According to HISS, Co₅CuIn₆ [Cmmm] has a total magnetic moment per atom of 0.65 Bohr magnetons per atom.

According to DFT (r2SCAN), CoPtNi5 [R3m] has a total magnetic moment per atom of 0.85 Bohr magnetons per atom.

At the HSE12s level, MgMoF₆ [P3̄1c] (under biaxial strain of +1.6% in the (0001) plane) shows a total magnetic moment per atom of 0.25 Bohr magnetons per atom.

According to DFT (r2SCAN), Co₇Ni [Fm3̄m] has a total magnetic moment per atom of 1.69 Bohr magnetons per atom.